First-principles data

The reaction O-SiH2(NHtBu)* + MeOH → O-SiH2(OMe)* + tBuNH2 (co-reactant's ligand exchange; following O-H* + SiH2(NHtBu)2 → O-SiH2(NHtBu)* + tBuNH2; the grafted Si is bonded to one O of the surface) on α-cristobalite SiO₂(101) with a single-silanol density of 4.9 nm⁻² (1.63 nm² surface cell) was studied in r2SCAN+rVV10 (remark: the saddle covers only part of the step), where its zero-point correction to the barrier height measured from the adsorbed reactants equals -0.01 eV and its ΔZPE‡ relative to the separated reactants equals 0.06 eV. The reaction O-H* + SiH(NMe2)3 → O-SiH(NMe2)2* + HNMe2 (first ligand exchange) on hydroxylated wz-ZnO(0001) with 5.6 bridging OH per nm² (surface cell area 1.08 nm²) was studied in r2SCAN+rVV10 (remark: a more strongly bound state lies off this path; the polar slab has an unscreened field), where its ΔZPE‡ (transition state minus adsorbed state) equals 0.05 eV and its ZPE contribution to the adsorption energy of the precursor state before reaction equals 0.04 eV. Within r2SCAN+rVV10, the etch step (*Si)SiCl3 + *Ge-Cl → *Si-*Ge + SiCl4(g), where the two that stay were already bonded before the step (SiCl4 leaving, with a neighbour's Cl; once the site has reacted with 2 Cl2) on Si₀.₅Ge₀.₅(100)-(2×1):Cl (one Cl per dimer atom) (Si site with initial bond lengths Si–Cl 2.05, 2.05, 2.06 Å and Si–Si 2.46 Å, 2.46 Å bond cleaved, 1.22 nm² cell) (remark: includes the strain of a crowded layer; one random arrangement of the alloy) is found to have a ZPVE correction to the barrier height of -0.04 eV. The etch step *NbF + *F → NbF2(g) (the Nb is an adatom, and takes F from the terrace) on Nb(110) at a terrace loading of 3.3 F/nm² (surface unit cell of 1.23 nm²) was studied in r2SCAN+rVV10, where its ZPE correction to Ea equals -0.02 eV. Within r2SCAN+rVV10, the reaction SiCl4(g) → SiCl3* + Cl* (dissociative adsorption; SiCl3 goes to the Ge atom and Cl to the Sn atom) at neighbouring atoms of two dimers in one row (bare Ge and bare Sn) on otherwise H-covered Ge(001)-2×1 (2.56 nm² cell) is found to have a ΔZPE‡ (transition state minus adsorbed state) of -0.01 eV, a zero-point correction to ETS, with the separated reactants as the zero of energy of 0.00 eV, a ZPE contribution to the adsorption energy of the precursor state before reaction of 0.01 eV and a ZPE(product) − ZPE(separated reactants) of 0.02 eV. Within r2SCAN+rVV10, the ligand transfer F* + SiCl3(CH3) → Cl* + SiFCl2(CH3), which hands Cl to a top Zr atom (originally bonded to 5 F and 3 O) on F-covered monoclinic ZrO₂(1̄11), 18.0 F atoms/nm² (surface unit cell of 1.33 nm²) (remark: the starting site has a lower form; the surface is metastable, as it has a lower form) is found to have a zero-point energy correction to the activation barrier, relative to the adsorbed state of 0.00 eV, a ZPE(TS) − ZPE(separated reactants) of 0.01 eV, a zero-point energy contribution to the adsorption energy prior to reaction of 0.01 eV and a difference in zero-point vibrational energy between the separated products and the separated reactants of 0.01 eV. The etch step (*Ge)SiI3 + HF(g) → *GeH + SiI3F(g) (HF breaking the last Si-Ge back bond) on Ge(111) surface with each topmost Ge atom bonded to one H atom (1.25 nm² supercell) was studied in r2SCAN+rVV10, where its ΔZPE‡ (relative to the adsorbed state) equals -0.14 eV, its ZPE correction to ETS (referenced to the separated reactants) equals -0.10 eV, its zero-point contribution to the adsorption energy of the reactant equals 0.04 eV and its vibrational zero-point energy of the separated products relative to that of the separated reactants equals 0.01 eV. The etch step CH3Cl(g) → CH3 (on 1 Au) + Cl (on 3 Au) (CH3Cl breaking its C-Cl bond) on Au(111) at zero adsorbate coverage (surface unit cell of 1.16 nm²) was studied in r2SCAN+rVV10, where its zero-point energy correction to the activation barrier, relative to the adsorbed state equals -0.07 eV, its ZPE(TS) − ZPE(separated reactants) equals -0.05 eV, its zero-point energy contribution to the adsorption energy prior to reaction equals 0.02 eV and its ZPVE correction to ΔE_rxn (product relative to separated reactants) equals -0.04 eV. Within r2SCAN+rVV10, the reaction CH3* + H* → CH4(g) (recombinative desorption) at two top atoms that face each other across a trough (Si-CH3 and Si-H) on otherwise H-terminated Si(110) (surface cell area 1.25 nm²) is found to have a zero-point contribution to the forward activation energy, from the start of the path of -0.12 eV and a ZPE contribution to the reaction energy, taken to the separated products of 0.00 eV. The etch step *SnF + HF(g) → *SnF-F + H (on 1 O) (HF splitting its H-F bond; once the site has reacted with 1 HF) on bare rutile SnO2(110) (1.29 nm² cell) was studied in r2SCAN+rVV10 (remark: sensitive to the slab's thickness), where its ΔZPE‡ (relative to the adsorbed state) equals 0.01 eV, its ZPE correction to ETS (referenced to the separated reactants) equals 0.07 eV, its zero-point contribution to the adsorption energy of the reactant equals 0.06 eV and its ZPE correction to ΔE_rxn (product relative to separated reactants) equals 0.10 eV. The reaction N-H* + ZrCp(NMe2)3 → N-Zr(C5H5)(NMe2)2* + HNMe2 (first ligand exchange) on TiN(111) surface with every next-layer N site occupied by NH (surface cell area 0.93 nm²) was studied in r2SCAN+rVV10 (remark: crowded by its periodic images), where its ΔZPE‡ (transition state minus adsorbed state) equals 0.08 eV and its zero-point correction to ETS, with the separated reactants as the zero of energy equals 0.11 eV. Within r2SCAN+rVV10, the ligand transfer Cl* + H(Me2amd) → Me2amd* + HCl (Me2amd = N,N'-dimethylacetamidinate), which hands Me2amd to a top Co atom (originally bonded to 5 Cl) on CoCl2(10-14) (1.49 nm² cell) (remark: the saddle may be that of another motion) is found to have a zero-point energy correction to the activation barrier, relative to the adsorbed state of -0.14 eV and a ZPE(TS) − ZPE(separated reactants) of -0.08 eV. Within r2SCAN+rVV10, the reaction Bi (adatom) + Si (top layer) → Bi (top layer) + Si (adatom) (an adatom's exchange into the top layer) on clean Si(001)-2×1 at an in-plane strain of −1.5% (surface cell area 2.29 nm²) (remark: a structure isn't fully relaxed; its electronic state is in doubt) is found to have a ΔE_ZPE of activation of -0.03 eV. The ligand transfer Cl* + Htfac → tfac* + HCl (tfac = trifluoroacetylacetonate), which hands tfac to a top Hf atom (originally bonded to 4 O and 3 Cl) on HfO₂(1̄11) (monoclinic, chlorinated surface, 9.2 Cl/nm²) (surface unit cell of 1.31 nm²) was studied in r2SCAN+rVV10 (remark: includes the strain of a crowded layer), where its zero-point energy correction to the activation barrier, relative to the adsorbed state equals -0.12 eV, its ZPE(TS) − ZPE(separated reactants) equals -0.09 eV and its zero-point energy contribution to the adsorption energy prior to reaction equals 0.02 eV. The reaction Pb (adatom) + Si (top layer) → Pb (top layer) + Si (adatom) (an adatom's exchange into the top layer) on bare Si₀.₇₅Ge₀.₂₅(001)-2×1 surface, epitaxially strained to silicon (−1.0%) (surface cell area 2.36 nm²) was studied in r2SCAN+rVV10 (remark: a structure isn't fully relaxed; one random arrangement of the alloy), where its ΔE_ZPE of activation equals -0.02 eV. The etch step (*N)2(*NH)SiCl + Cl2(g) → (*N)(*NH)SiCl2 + *NCl (Cl2 breaking the Si-N back bond (to *N)) on NH₂/NH-terminated β-Si₃N₄(0001) (6.0 NH₂/nm², 6.0 NH/nm²) (1.50 nm² supercell) was studied in r2SCAN+rVV10, where its ΔZPE‡ (relative to the adsorbed state) equals -0.04 eV, its ZPE correction to ETS (referenced to the separated reactants) equals -0.01 eV, its zero-point contribution to the adsorption energy of the reactant equals 0.03 eV and its ZPE correction to ΔE_rxn (product relative to separated reactants) equals -0.01 eV.